| formula | symmetry | case | functional | remark | result |
|---|---|---|---|---|---|
| the gas-phase dissociation B(OEt)2⁻ → B(OEt) + OEt⁻ | - | - | ωB97M-V//ωB97X-D3(BJ) | not checked against measurements | reaction energy for dissociation at 0 K 2.43 eV |
| gas-phase reaction MoOBr4 → MoBr4 + O | - | - | a collision-limit estimate on CCSD(T)//PBE0-D3(BJ) with Lindemann falloff | not checked against measurements | log10 of the upper-bound first-order rate constant (s⁻¹) at 300 °C under 100 Pa of N$_2$ -23.7 |
| bare Mo(110) | - | reaction Mo(C6H6)2 → C12H11Mo* + H* (by C-H scission) at a full inhibitor layer of (dimethylamino)trimethylsilane (bound by SiMe3(NMe2) → SiC5H14N* + ½ H2; 2.0 per nm²), less one molecule per cell,, 1.54 nm² cell, gas at 10 Pa | transition-state theory on optB88-vdW//r²SCAN+rVV10 | not checked against measurements; with estimated vibrations | k$_B$ T² d ln k/dT for the reaction from the adsorbed state at 250 °C 0.14 eV; base-10 logarithm of the unimolecular rate constant from the adsorbed state in s⁻¹ at 250 °C 11.7; log10(k$_{rev}$/s⁻¹) at 250 °C 7.4 |
| LiPd | P$\bar{6}$m2 | - | RPBE + Boltzmann transport | the same calculation in r2SCAN missed its lab check | electrical resistivity due to phonon scattering at 295 K, current along a 2.56 μΩ cm; ρ$_c$(295 K), phonon-limited 9.19 μΩ cm; direction-averaged phonon-limited resistivity at 295 K 3.37 μΩ cm |
| amorphous SiO2 with 4.1 OH per nm² | - | tricarbonyl(trimethylenemethane)ruthenium adsorbed on a full inhibitor layer of trimethoxy(propyl)silane (bound by Si(nPr)(OMe)3 + H* → SiC5H13O2* + CH4O; 2.8 per nm²), 1.45 nm² cell | rev-vdW-DF2//r²SCAN+rVV10 | not checked against measurements; one patch of a glass that a learned potential made; the slab has a lower form | molecular adsorption energy (negative if bound) -0.40 eV |
| dissociation of adsorbed CH$_2$CH into adsorbed C$_2$H$_2$ and H on Rh(111) | - | - | r²SCAN+rVV10//rev-vdW-DF2 | the same calculation in rev-vdW-DF2 missed its lab check; the slab's lower magnetic state isn't used | E$_a$ from the adsorbed reactant 0.21 eV |
| InGaZnO$_4$ in the amorphous phase | - | Zn atom (neighbours O at 1.94, 1.96 and 2.07 Å; H at 1.62 Å; nearest metal Ga at 2.85 Å; 1.62 Å from the defect) at interstitial H (charge -1; as H on metal; nearest metals Zn at 1.6 Å, Ga at 1.8 Å, Ga at 2.7 Å, In at 3.1 Å and Ga at 3.3 Å) | HSE06 on r²SCAN geometries | such values missed their lab check; a learned potential made the glass; usually not the lowest form at this charge | zinc-67 quadrupolar coupling C_Q 21.3 MHz; quadrupolar asymmetry parameter η$_Q$ 0.16 |
| monoclinic hafnium dioxide | - | point defect $\mathrm{C_{i}}$, in its lowest form at each charge | r²SCAN | not checked against measurements | relaxation volume for q = +2, E$_F$ at the VBM 4.9 Å^3; relaxation volume (charge state +2, electron reservoir at the CBM) 6.6 Å^3; rate of change of the formation energy with equibiaxial tensile strain in (001), charge +2, Fermi level at the top of the valence band -126 meV/%; formation energy change per unit tensile strain under [100] uniaxial stress, q = +2, E$_F$ at the valence band maximum 5 meV/% |